| Compound | Symmetry | System | Functional | Remark | Result |
|---|---|---|---|---|---|
| gas-phase ion-pair formation e⁻ + Ga(MeCp) → Ga⁺ + MeCp⁻ + e⁻ | - | - | ωB97M-V//ωB97X-D3(BJ) | not checked against measurements | thermochemical onset at 0 K 7.81 eV |
| single Al adatom on free-standing graphene with a divacancy whose reconstruction gives three five-membered and three seven-membered rings | - | - | RPBE on r2SCAN+rVV10 geometries | not checked against measurements | barrier to cross the sheet from its landing position 4.45 eV |
| low-density a-InGaZnO4 model with ρ = 4.75 g·cm⁻³ | - | Ga atom (bonded to 4 O; 3.10 Å from the defect) at interstitial H (charge -1; as H on metal; nearest metals In at 1.9 Å, Zn at 1.9 Å, In at 2.3 Å, Ga at 3.1 Å and In at 3.3 Å) | LAK on r2SCAN geometries | such values missed their lab check; a learned potential made the glass; usually not the lowest form at this charge; includes a lasting rearrangement of the glass | C_Q (e²qQ/h) of ⁷¹Ga 23.1 MHz |
| Al(CH3)I2 adsorbed on the Al-terminated Al3Ti(110) surface | - | - | rev-vdW-DF2 | this method missed its lab check on binding energies; some starts fell apart, so it may be short-lived | adsorption free energy in the harmonic approximation at 200 °C and 10 Pa -0.65 eV; adsorption free energy in the harmonic approximation at 300 °C and 10 Pa -0.38 eV; adsorption free energy in the harmonic approximation at 400 °C and 10 Pa -0.11 eV |
| Ir(111) with a quarter monolayer of O adsorbed at fcc hollows in a (2×2) pattern | - | reacted W(CO)6 (split into C4O4W (on Ir and O) and 2 × CO (on Ir)), at a coverage of 0.98/nm² | r2SCAN on r2SCAN+rVV10 geometries | other products may be lower | WF after adsorption 5.94 eV |
| diffusion of the Si vacancy along the (110) twin boundary in MnP-type NiSi | - | - | RPBE | not checked against measurements | ΔE_seg (reference: same defect in bulk NiSi, negative = segregation favored) -0.57 eV |
| the reaction MoCp(CO)2(NO)* + O* → Mo(cyclo[CCHCHCHCH])(CO)2(NO)* + OH* on Mo(110) | - | - | harmonic transition-state theory on r2SCAN+rVV10//rev-vdW-DF2 | the same calculation in rev-vdW-DF2 missed its lab check on barriers; a ligand is bound by another atom than usual; a much lower path may exist; further bonds break past the saddle | lg(k_rev/s⁻¹) at 300 °C, site-normalised, unit coverages -3.0 |
| isolated neutral Br–In atom pair | - | head-on impact, CM-frame energies, lowest electronic state obtained | scalar-relativistic LDA | not checked against measurements | minimum approach distance at an energy of 1 eV 1.841 Å; minimum approach distance at an energy of 3 eV 1.776 Å; minimum approach distance at an energy of 10 eV 1.629 Å; minimum approach distance at an energy of 30 eV 1.418 Å; minimum approach distance at an energy of 100 eV 1.145 Å; minimum approach distance at an energy of 300 eV 0.909 Å |
| reaction CN* → C* + N* on Si-terminated NiSi2(111) | - | - | harmonic transition-state theory on r2SCAN+rVV10//rev-vdW-DF2 | the same calculation in rev-vdW-DF2 missed its lab check on barriers; the surface itself rearranges; a much lower path may exist | log10 of the forward rate constant in s⁻¹ at 200 °C -22.3; log10 of the forward rate constant in s⁻¹ at 300 °C -16.4; log10 of the forward rate constant in s⁻¹ at 400 °C -12.3 |
| the gas-phase dissociative electron attachment e⁻ + NHBr2 → NBr2 + H⁻ | - | - | r2SCAN-D4//ωB97X-D3(BJ) | not checked against measurements | thermochemical onset at 0 K 2.52 eV |
| a-In-Zn-O (cation ratio In:Zn = 5:1) | - | In atom (neighbours O at 2.02, 2.08, 2.13, 2.14 and 2.28 Å; nearest metal Zn at 3.03 Å; 2.6 Å from the defect) at an O vacancy (charge +2; the missing O was bonded to 4 In; nearest metals In at 2.3 Å, In at 2.5 Å, In at 2.6 Å, In at 2.7 Å and Zn at 3.2 Å) | LAK on r2SCAN geometries | such values missed their lab check, which had only other elements; a learned potential made the glass | ¹¹⁵In C_Q -205 MHz; quadrupolar asymmetry parameter ηQ 0.65 |
| regular Si-O bond near the interface of HfO2/SiO2 on Si(001) | - | 1.7 Å into the amorphous SiO2 from interface 1, the upper (001) face of Si against SiO2, total charge 0, reaction: among the atoms of Si-O + H2O, a step that breaks Hf-O and O-H and forms O-H and Si-O | RPBE | one path at one site in one model; a more direct path may be much lower; not checked against measurements | apparent activation energy relative to the separated neutral site and gas-phase H2O 1.81 eV |
| sphalerite ZnTe | - | B_Te defect | r2SCAN+rVV10 | - | QTAIM charge of the B atom with the defect in the -2 charge state -0.62 e; QTAIM charge of the B atom with the defect in the -3 charge state -0.62 e |
| a-In-Ga-O (cation ratio In:Ga = 3:1) | - | In atom (bonded to 6 O; 2.36 Å from the defect) at an O vacancy (charge +2; the missing O was bonded to 4 In and 1 Ga; nearest metals Ga at 2.2 Å, In at 2.2 Å, In at 2.4 Å, In at 2.5 Å and In at 2.6 Å) | HSE06 on r2SCAN geometries | such values missed their lab check, which had only other elements; a learned potential made the glass; includes a lasting rearrangement of the glass | ¹¹⁵In C_Q 119 MHz |
| diamond cubic Si | - | Al_Si–In_Si, charge -1, spin 1/2, about C3v symmetry, nucleus: In with 3 Si at 2.52 Å and 1 Al at 2.71 Å, part of the defect, 2.71 Å from the atom with the most spin | HSE06 | the isotropic part lacks core polarization | isotropic hyperfine coupling constant a_iso for ¹¹⁵In 59.2 MHz; anisotropic ¹¹⁵In hyperfine interaction constant b (A∥ = a + 2b) 144 MHz |
| zinc blende GaN with Mg on 4.17% of the cation sites and Ti on 4.17% of the cation sites | - | stress-free, one quasi-random Ga44Mg2Ti2N48 cell | r2SCAN | not checked against measurements | energy difference from the wurtzite phase, E − E_wurtzite 25.4 meV per formula unit |
| the gas-phase dissociative electron attachment e⁻ + CoCl(OH) → Co(OH)⁻ + Cl | - | - | r2SCAN-D4//ωB97X-D3(BJ) | not checked against measurements | thermochemical onset at 0 K 3.34 eV |
| B2 IrAl | Pm-3m | - | optB88-vdW//rev-vdW-DF2 | not checked against measurements | free energy of formation at 200 °C from harmonic phonons -0.925 eV/atom; free energy of formation at 300 °C from harmonic phonons -0.921 eV/atom; free energy of formation at 400 °C from harmonic phonons -0.916 eV/atom |
| amorphous SiO2 network averaging 1/6 OH group per Si atom (model stoichiometry Si36O75H6) | - | one HCl molecule, single-cell bottleneck, center-to-nearest-atom distance 2.42 Å in the pristine glass, closest approach 2.29 Å between H and O | transition-state theory on r2SCAN+rVV10 | not checked against measurements; the glass is a bond-switching model; a lower path may be missing; uncertain by an order of magnitude or more; a real film may be far more permeable | log10 of that cell's dilute-gas permeability in mol/(m s Pa) at 200 °C -18.6; log10 of that cell's dilute-gas permeability in mol/(m s Pa) at 400 °C -17.4 |
| reaction NH3* + Br* → NH2* + HBr* on Si-terminated ZrSi2(021) (axes c < a < b) | - | - | harmonic transition-state theory on optB88-vdW//rev-vdW-DF2 | the same calculation in rev-vdW-DF2 missed its lab check on barriers | log10 of the forward rate constant in site⁻¹ s⁻¹ at 200 °C and unit coverages 0.0; log10 of the forward rate constant in site⁻¹ s⁻¹ at 300 °C and unit coverages 2.2; log10 of the forward rate constant in site⁻¹ s⁻¹ at 400 °C and unit coverages 3.8; lg(k_rev/s⁻¹) at 300 °C, site-normalised, unit coverages 9.2 |
| amorphous 5:1:6 indium-gallium-zinc oxide | - | In atom (bonded to 6 O at 2.07 to 2.30 Å), melt-quench model no. 1, without defects | HSE06 on r2SCAN geometries | such values missed their lab check, which had only other elements; a learned potential made the glass | ¹¹⁵In C_Q 206 MHz |
| the reaction Rh(hfac)(CO)* → Rh(hfac)* + CO* on Rh(211) | - | hfac: hexafluoroacetylacetonate | harmonic transition-state theory on rev-vdW-DF2 | this method missed its lab check on barriers | log10 of the forward rate constant in s⁻¹ at 200 °C 11.4; log10 of the forward rate constant in s⁻¹ at 300 °C 11.7; log10 of the forward rate constant in s⁻¹ at 400 °C 11.9; lg(k_rev/s⁻¹) at 300 °C, site-normalised, unit coverages 10.9 |
| initially bare Si0.5Ge0.5(100), with buckled dimers (p(2×2)), after adsorbing 4.9 HCl per nm² | - | 1.23 nm^2 surface supercell | HSE06//r2SCAN+rVV10 | a rebuilt layer, which a real surface needn't reach; one random arrangement of the alloy; r2SCAN+rVV10 missed its lab check on level shifts | valence band maximum of the slab's upper half relative to vacuum -5.92 eV; conduction band edge of the slab's upper half on the absolute (vacuum) scale -3.97 eV |
| SiF4 adsorbed on amorphous Al2O3 with 7.2 OH per nm² | - | coverage 0.90 per nm², intact | r2SCAN+rVV10 | one small patch, and a learned potential made the glass; the surface is metastable, as it has a lower form; a bond of the surface opens | shortest Si-O bond length between adsorbate and surface 1.75 Å; smallest H-acceptor separation among surface-donated O-H···F hydrogen bonds 2.08 Å; largest-magnitude change in Si-F bond length on adsorption (signed) 0.135 Å |